DFT results

1. Hf2Zr2C3O [R-3m]: SOGGA11 density of states within about 0.2 eV of the Fermi level 0.296 states/eV per atom